How well do first-principles methods describe RuI3 (P63/mcm)?

Lattice constant a. Calculations give 6.993 Å with r²SCAN+D3(BJ) and 6.973 Å with r²SCAN+rVV10. In the lab it is 6.982 Å (hexagonal).

Lattice constant c. Calculations give 6.145 Å with r²SCAN+rVV10 and 6.156 Å with r²SCAN+D3(BJ). Experiment gives 6.231 Å (hexagonal).

Density. Calculations give 6.149 g/cm³ with r²SCAN+rVV10 and 6.137 g/cm³ with r²SCAN+D3(BJ). In the lab it is 6 g/cm³ (hexagonal, 298 K).